First-principles data

Crystal  Space group  System  Theory  Remark  Result
c-indium oxide  -  Al atom occupying an In lattice site neighboring a Mo atom occupying an In lattice site (Al_{In}–Mo_{In}), charge +1, spin 1, on the In site with 6 O at a mean 2.18 Å and the In site with 6 O at a mean 2.19 Å, about C1 symmetry  r²SCAN on HSE06 geometries  -  combined contribution of all aluminum atoms to the net spin magnetisation 0.01 electrons; combined contribution of all indium atoms to the net spin magnetisation 0.07 electrons; combined contribution of all molybdenum atoms to the net spin magnetisation 1.60 electrons; combined contribution of all oxygen atoms to the net spin magnetisation 0.33 electrons
wurtzite aluminum nitride  -  Ti atom occupying an Al lattice site neighboring a H interstitial (Ti_{Al}–H_{i}), Q = +1, S = 1/2, point group ~Cs  PBEsol on HSE06 geometries  this charge is never the stable one  combined contribution of all aluminum atoms to the net spin magnetisation 0.08 electrons; combined contribution of all hydrogen atoms to the net spin magnetisation 0.01 electrons; combined contribution of all nitrogen atoms to the net spin magnetisation 0.10 electrons; combined contribution of all titanium atoms to the net spin magnetisation 0.81 electrons
HfO2  Pca21  Al on Hf's site next to Si on Hf's site, charge 0, spin 1/2, about C1 symmetry  HSE  a lower, rearranged state exists; the electron may be partly the host's own  combined contribution of all aluminum atoms to the net spin magnetisation -0.01 electrons; combined contribution of all hafnium atoms to the net spin magnetisation -0.01 electrons; combined contribution of all oxygen atoms to the net spin magnetisation 1.03 electrons; combined contribution of all silicon atoms to the net spin magnetisation 0.00 electrons
alpha-Al2O3  R-3c  interstitial Mo, charge +1, spin 1/2, about Ci symmetry  PBEsol on HSE06 geometries  -  combined contribution of all aluminum atoms to the net spin magnetisation 0.04 electrons; combined contribution of all molybdenum atoms to the net spin magnetisation 0.72 electrons; combined contribution of all oxygen atoms to the net spin magnetisation 0.23 electrons